Calculated properties

ZrTiZn10 in C2/m; WC (remark: doubtful: it includes the strain energy of another functional's geometry); ΔH_mix relative to ZrZn5 (Cmmm) and TiZn5 (Cmmm) 6.022 meV atom⁻¹